Compound & System & Theory & Remark & Shortest F(adsorbate)-Zr(surface) bond length [Å] \\
\hline
F/m-ZrO$_{2}$(001), hydroxylated, 7.5 bridging OH nm⁻² & surface coverage 0.93 /nm² & r2SCAN+rVV10 & a bond of the surface opens & 2.16 \\